Simulation summary

According to r²SCAN, ZrNbN2 (space group I41/amd, no. 141) has a mass density of 7.74 g/cm^3, a cohesive energy of 6.93 eV per atom and a density of states at the Fermi level of 0.434 per eV per atom.

According to r²SCAN, Be2AlSi3O5N3 (space group Pm, no. 6) has a mass density of 3.03 g/cm^3, a decomposition energy ΔEd (compound minus competing phases) of 84 meV/atom and a cohesive energy of 6.18 eV per atom.

At the r²SCAN level, BaMn2NHTe2 (space group Imm2, no. 44) shows a mass density of 4.86 g/cm^3, a decomposition energy ΔEd (compound minus competing phases) of 128 meV/atom and a cohesive energy of 3.74 eV per atom.

At the r²SCAN level, KAgTa2O6 (space group R32, no. 155) shows a mass density of 8.03 g/cm^3, a decomposition energy ΔEd (compound minus competing phases) of 19 meV/atom and a cohesive energy of 6.24 eV per atom.

At the r²SCAN level, Zr3O3N2 (space group Cmcm) shows a mass density of 5.06 g/cm^3, a decomposition energy ΔEd (compound minus competing phases) of 7 meV/atom and a cohesive energy of 7.30 eV per atom.

According to r²SCAN, Li2Lu2Y4N7 (space group R3m, no. 160) has a mass density of 6.85 g/cm^3, a decomposition energy ΔEd (compound minus competing phases) of 57 meV/atom, a cohesive energy of 5.75 eV per atom and a density of states at the Fermi level of 0.37 per eV per atom.

At the r²SCAN level, Co3BO6 (space group Pnma) shows a mass density of 5.54 g/cm^3, a decomposition energy ΔEd (compound minus competing phases) of 23 meV/atom and a cohesive energy of 5.35 eV per atom.

At the r²SCAN+U level, NaAgCu2O4 (space group P-1) shows a mass density of 5.85 g/cm^3 and a decomposition energy ΔEd (compound minus competing phases) of 49 meV/atom.

At the MS2 level, YPtCu (space group Pnma, no. 62) shows a mass density of 10.49 g/cm^3 and a density of states at the Fermi level of 0.48 per eV per atom.

At the r²SCAN level, ReOsB4 (space group P-6m2) shows a mass density of 12.87 g/cm^3, a decomposition energy ΔEd (compound minus competing phases) of -24 meV/atom, a cohesive energy of 7.05 eV per atom and a density of states at the Fermi level of 0.13 per eV per atom.

According to r²SCAN, Tm6IrPt6Au (space group R-3, no. 148) has a mass density of 15.61 g/cm^3 and a density of states at the Fermi level of 0.324 per eV per atom.

According to r²SCAN+rVV10, InMoS2 (space group P-3m1, no. 164) has a mass density of 5.59 g/cm^3, a decomposition energy ΔEd (compound minus competing phases) of 37 meV/atom, a cohesive energy of 4.41 eV per atom and a density of states at the Fermi level of 0.17 per eV per atom.